DFT results

Mg2GeO4(001) slab [Fddd], 10.8 Å slab / r2SCAN+D3(BJ)-ATM / valence band maximum below the vacuum level 7.05 eV